Computed values

| compound | space group | system | theory | remark | result |
|---|---|---|---|---|---|
| Rh | Fm3̄m, no. 225 | step running along the [010] direction on the (100) facet, non-reconstructed, one atomic layer in height | DFT (PBEsol) | the same calculation in r2SCAN+rVV10 missed its lab check | step energy per unit length normalized to that of the step along [011] 1.45; step formation energy β per unit length extrapolated to infinite terrace width from 5.7–13.2 Å wide terraces 123.3 meV/Å |
| Al | Fm3̄m, no. 225 | open [112̄] step on the (111) surface, non-reconstructed, one atomic layer in height | LDA on rescaled PBEsol geometries | the same calculation in r2SCAN+rVV10 missed its lab check; not converged with the slab's thickness or the k-mesh | ratio of step energies (this one's per length to that of the A step (close-packed, with a square microfacet)) 1.06 |
| Ta | Im-3m | step along [1-11] on the (110) surface, unreconstructed, one layer high | RPBE on rescaled PBEsol geometries | the same calculation in r2SCAN+rVV10 missed its lab check | step energy per unit length normalized to that of the step along [001] 1.38; step formation energy β per unit length extrapolated to infinite terrace width from 6.7–14.7 Å wide terraces 154.4 meV/Å |
| Ir | Fm3̄m, no. 225 | step running along the [010] direction on the (100) facet, non-reconstructed, one atomic layer in height | RPBE on rescaled PBEsol geometries | the same calculation in r2SCAN+rVV10 missed its lab check; not converged with the slab's thickness or the k-mesh | step energy per unit length normalized to that of the step along [011] 2.01 |
| Mo | Im3̄m, no. 229 | step along the [011̄] direction, of the type produced by an offcut toward (111), on the (211)-oriented surface, non-reconstructed, one atomic layer in height | LDA on rescaled PBEsol geometries | the same calculation in r2SCAN+rVV10 missed its lab check; not converged with the slab's thickness or the k-mesh; depends on the convention for the terraces' area, here their perpendicular projection | step energy per unit length normalized to that of the step along [1̄11] 1.12; step formation energy β per unit length extrapolated to infinite terrace width from 6.3–14.4 Å wide terraces 82.2 meV/Å |
| NTi | Fm3̄m, no. 225 | step running along the [011] direction on the (100) facet, non-reconstructed, one atomic layer in height | r2SCAN+rVV10 on rescaled PBEsol geometries | this method missed its lab check | step energy per unit length normalized to that of the step along [010] 1.13; step formation energy β per unit length extrapolated to infinite terrace width from 4.5–13.4 Å wide terraces 271.3 meV/Å |
| Al₃Sc | - | open [112̄] step on the (111) surface, L12 structure, unreconstructed, one layer high | LDA on rescaled PBEsol geometries | the same calculation in r2SCAN+rVV10 missed its lab check | ratio of step energies (this one's per length to that of the A step (close-packed, with a square microfacet)) 1.38 |
| Cu | Fm-3m | step along [1-12] on the (110) surface, unreconstructed, one layer high | LDA on rescaled PBEsol geometries | the same calculation in r2SCAN+rVV10 missed its lab check; not converged with the slab's thickness or the k-mesh; sensitive to numerical error, as the lowest step costs so little | step energy per unit length normalized to that of the step along [11̄0] 17.1 |